## CuRhF6 [R-3, rhombohedral], neutral H_i defect, supercell size: 32 atoms
DFT (PBEsol) results
total spin magnetic moment of the cell: 7 μB
maximum site-projected spin moment: 0.767 μB

## BaAg10Zn2 [P-1, triclinic], neutral V_Ag defect (site 5 of 6), supercell size: 26 atoms
r2SCAN+D4 results
density of states within about 0.4 eV of the Fermi energy: 0.317 states/eV per atom

## Fe2RuSn3 [Imma]
PBEsol+DMFT results
largest lasting magnetic moment of any d shell in the paramagnetic regime: 2.202 μB
largest instantaneous d-shell magnetic moment: 2.498 μB

## Ga3BN2P2 [P3m1, trigonal], (11-20) slab, 8.3 Å thin film
r2SCAN meta-GGA results
EA: 4.1 eV